DFT results

According to RPBE-D3(0) on r2SCAN+rVV10 geometries, one Se atom on free-standing monolayer h-BN with a Stone-Wales defect (the relaxed defect's two sides differ, and one is called the upper) (remark: r2SCAN+rVV10 missed the one such barrier measured; bonds of the sheet break open; new bonds form within the sheet; the atom heals the defect; partly strain, at r2SCAN+rVV10's lattice constant) has an energy relative to the free atom (at the transition state for passing through) of 1.24 eV and an energy relative to an adatom on the pristine sheet (at the transition state for passing through) of 1.65 eV.
According to RPBE-D3(0) on r2SCAN+rVV10 geometries, one Cl atom on free-standing pristine monolayer 1H-MoS2 (remark: r2SCAN+rVV10 missed the one such barrier measured; bonds of the sheet break open; new bonds form within the sheet; partly strain, at r2SCAN+rVV10's lattice constant) has an energy relative to the free atom (at the transition state for passing through) of 7.20 eV and an energy relative to ½ Cl2 (at the transition state for passing through) of 8.50 eV.
According to HSE06+rVV10 on r2SCAN+rVV10 geometries, one Cd adatom on free-standing monolayer 1T-PtSe2 with one Pt vacancy (remark: the same calculation in r2SCAN+rVV10 missed its lab check; may not be converged) has an energy relative to the free atom (at the transition state for passing through) of -0.45 eV and an energy relative to an adatom on the pristine sheet (at the transition state for passing through) of -0.19 eV.
At the r2SCAN+rVV10 level, one B atom on free-standing monolayer 1H-MoS2 lacking two S atoms, one from each face and as near each other as possible (remark: r2SCAN+rVV10 missed the one such barrier measured; bonds of the sheet break open) shows an energy relative to the free atom (at the transition state for passing through) of -4.89 eV and an energy relative to an adatom on the pristine sheet (at the transition state for passing through) of -2.10 eV.
At the HSE06-D3(BJ) on r2SCAN+rVV10 geometries level, one fluorine atom on suspended defect-free monolayer 1H-WSe2 (remark: r2SCAN+rVV10 missed the one such barrier measured; partly strain, at r2SCAN+rVV10's lattice constant) shows an energy relative to the free atom (at the transition state for passing through) of 1.90 eV and an energy relative to ½ F2 (at the transition state for passing through) of 2.66 eV.
According to r2SCAN+rVV10, one Br guest atom on a free-standing graphene sheet with a one-ring, six-atom pore whose 6 pore-edge carbons each hold one H (remark: not checked against measurements; roughly relaxed, and needn't be a minimum or a saddle) has an energy relative to the free atom (held at the neck of the widest channel) of 2.17 eV.
According to HSE06-D3(BJ) on r2SCAN+rVV10 geometries, one C atom on free-standing pristine graphene (remark: r2SCAN+rVV10 missed the one such barrier measured; bonds of the sheet break open; changing places with one of the sheet's atoms may be far easier; changing places with one of the sheet's atoms is probably far easier; partly strain, at r2SCAN+rVV10's lattice constant) has an energy relative to the free atom (at the transition state for passing through) of 2.01 eV.
At the HSE06+rVV10 on r2SCAN+rVV10 geometries level, single Sc atom on freestanding InSe monolayer with one Se vacancy in the top Se layer (remark: the same calculation in r2SCAN+rVV10 missed its lab check) shows an energy relative to the free atom (at the transition state for passing through) of -2.63 eV and an energy relative to an adatom on the pristine sheet (at the transition state for passing through) of 0.22 eV.
At the r2SCAN+rVV10 level, one Ga atom on suspended single-layer 1T-ZrS2 with a closest-spaced pair of V_S, one per face (remark: this method missed its lab check; may not be converged; the empty opening is metastable) shows an energy relative to the free atom (at the transition state for passing through) of -1.97 eV, an energy relative to bulk Ga (at the transition state for passing through) of 1.06 eV and an energy relative to an adatom on the pristine sheet (at the transition state for passing through) of 0.50 eV.
According to RPBE-D3(0) on r2SCAN+rVV10 geometries, one N atom on free-standing graphene with a divacancy rebuilt as three pentagons and three heptagons (remark: r2SCAN+rVV10 missed the one such barrier measured; bonds of the sheet break open; partly strain, at r2SCAN+rVV10's lattice constant) has an energy relative to the free atom (at the transition state for passing through) of -3.03 eV, an energy relative to ½ N2 (at the transition state for passing through) of 2.01 eV and an energy relative to an adatom on the pristine sheet (at the transition state for passing through) of -2.37 eV.
At the HSE06+rVV10 on r2SCAN+rVV10 geometries level, single Cd atom on freestanding pristine monolayer PtS2 in the 1T phase (remark: the same calculation in r2SCAN+rVV10 missed its lab check; may not be converged; the highest hop lies on one face, not in the crossing) shows an energy relative to the free atom (at the transition state for passing through) of 3.10 eV.
At the rev-vdW-DF2 on r2SCAN+rVV10 geometries level, Fe adatom on porous free-standing graphene lacking one six-atom ring, the 6 dangling-bond edge atoms each capped by one H (remark: the same calculation in r2SCAN+rVV10 missed its lab check; the top is a crossing of two electronic states) shows an energy relative to the free atom (at the transition state for passing through) of -0.28 eV and an energy relative to an adatom on the pristine sheet (at the transition state for passing through) of 0.26 eV.
At the r2SCAN+rVV10 level, Re adatom on free-standing 1L 1H-WS2 with one top-face S atom exchanged for O (remark: this method missed its lab check) shows an energy relative to the free atom (at the transition state for passing through) of 1.02 eV, an energy relative to bulk Re (at the transition state for passing through) of 8.98 eV and an energy relative to an adatom on the pristine sheet (at the transition state for passing through) of 2.16 eV.